[HSE06 with spin-orbit coupling] BaSb₂F₁₂ (barium hexafluoroantimonate) (P1̄): ΔE_valley (VBM, HSE06) = 0.000 meV
[HSE06 with spin-orbit coupling] Bi₂STe₂ (R3̄m): ΔE_valley (VBM, HSE06) = 0.000 meV
[HSE06 with spin-orbit coupling] BiClO₂Pb (I4mm): ΔE_valley (VBM, HSE06) = 1 meV
[HSE06 with spin-orbit coupling] O₆TeThZn (P3̄1c): ΔE_valley (VBM, HSE06) = 0.000 meV
[HSE06 with spin-orbit coupling] YPtSb (F-43m): ΔE_valley (VBM, HSE06) = 0.000 meV, margin of the split-off energy over the gap with the coupling in HSE06 = 0.20 eV
[HSE06 with spin-orbit coupling] Bi₆PbTe₁₀ (R3̄m): ΔE_valley (VBM, HSE06) = 0.000 meV
[HSE06 with spin-orbit coupling] Li2Te (Fd-3m): ΔE_valley (VBM, HSE06) = 0.000 meV, HSE06 lowest direct band gap minus fundamental band gap, both including spin–orbit coupling = 0.00 eV
[HSE06 with spin-orbit coupling] NaLa(SO₄)₂·H₂O (P3₁21): ΔE_valley (VBM, HSE06) = 0.000 meV